triclinic Tl2PbMnCl6 [P-1]; r2SCAN+U+rVV10; average electron effective mass: 0.92 m₀
tetragonal SrPd2Si2 [P4/nmm]; r²SCAN; nearest-neighbour Pd–Si distance: 2.47 angstrom; nearest-neighbour Sr–Pd distance: 3.27 angstrom
rhombohedral Zr3Ta2C5 [R-3m]; r²SCAN; reflectivity at 450 nm: 38 %; reflectivity at 550 nm: 31 %; reflectivity at 633 nm: 27 %; reflectivity at 650 nm: 27 %
rhombohedral EuPtH6 [R-3m]; r²SCAN; EFG V_zz (Eu): 4.11 ×10²¹ V/m²; (V_xx − V_yy)/V_zz at the Eu site: 0.00; magnitude of the Eu quadrupole coupling constant: 89.7 MHz; highest ν_NQR(Eu): 26.9 MHz; EFG V_zz (H): 1.25 ×10²¹ V/m²; (V_xx − V_yy)/V_zz at the H site: 0.19
rhombohedral CaSc2MgAu4 [R-3m]; r²SCAN; interband ε_2 at 0.5 eV: 120; interband ε_2 at 0.75 eV: 68; interband ε_2 at 1 eV: 32; interband ε_2 at 1.25 eV: 16; interband ε_2 at 1.5 eV: 9.1; interband ε_2 at 2 eV: 11
tetragonal K2Li2SeS [P4mm]; HSE06; calculated direct band gap: 3.82 eV; calculated E_gap with SO coupling: 3.72 eV
orthorhombic RbLi6(BO3)2F [Pnma]; r²SCAN; energy offset between the first and second valence bands: 0.00 eV
rhombohedral BaPb2Sb2 [R-3m]; r2SCAN+rVV10; DOS at E_F: 0.009 per eV per atom